First-principles data

Fe$_{8}$Co$_{5}$Pd$_{3}$ (space group Cmm2, orthorhombic), biaxially strained by +3% in the (001) plane by EAM (force field) (remark: doubtful: it relaxed to a cell whose proportions differ from the given one's by over 8%) -> energy relative to the unstrained cell 19.00 meV/atom, mean in-plane stress, positive in tension 7.806 GPa
HfSnSe$_{2}$Te$_{2}$ (space group Pm, monoclinic), biaxially strained by +2.4% in the (100) plane by r²SCAN+rVV10 (remark: doubtful) -> energy relative to the unstrained cell 10.42 meV/atom